{"formula": "CrVO₅(110) surface", "sg": "P2₁/m", "xc": "r2SCAN+U+rVV10", "surface formation energy [J/m2]": 0.54}
{"formula": "PdAlF₆(011) surface", "sg": "P1̄", "xc": "r²SCAN", "surface formation energy [J/m2]": 0.58}
{"formula": "LiCa2IBr2ClF", "sg": "P21/m", "case": "(20-1) surface", "xc": "r2SCAN+rVV10", "remark": "perhaps lowered by a distortion", "surface formation energy [J/m2]": 0.23}
{"formula": "GaAlSe₃(101̄2) surface", "sg": "P31c", "xc": "r2SCAN+rVV10", "remark": "perhaps lowered by a distortion", "surface formation energy [J/m2]": 0.59}
{"formula": "LaIr₂InN(001) surface", "sg": "Cmcm", "xc": "r²SCAN", "remark": "perhaps lowered by a distortion", "surface formation energy [J/m2]": 1.07}
{"formula": "Mg₃Ni₂(102) surface", "sg": "P4/mbm", "case": "NM calculation", "xc": "r²SCAN", "surface formation energy [J/m2]": 1.13}
{"formula": "Ac₃AlO₆(112) surface", "sg": "P2₁/c", "xc": "r²SCAN", "remark": "perhaps lowered by a distortion", "surface formation energy [J/m2]": 1.01}
{"formula": "Ba₂₃ZnSb₈(BO₃)₈(101̄3) surface", "sg": "P3m1", "xc": "r²SCAN", "remark": "may be polar", "surface formation energy [J/m2]": 0.64}
{"formula": "Ta2N", "sg": "P-31m", "case": "(10-10) surface", "xc": "r²SCAN", "surface formation energy [J/m2]": 3.00}
{"formula": "Ti2BN", "sg": "Cmcm", "case": "(101) surface", "xc": "r²SCAN", "surface formation energy [J/m2]": 2.15}
{"formula": "Ta₂Co₂GaAs(110) surface", "sg": "I4̄2d", "case": "NM calculation", "xc": "r²SCAN", "surface formation energy [J/m2]": 2.69}
{"formula": "BaNd₂S₄(001) surface", "sg": "Pnma", "xc": "r2SCAN+rVV10", "surface formation energy [J/m2]": 0.69}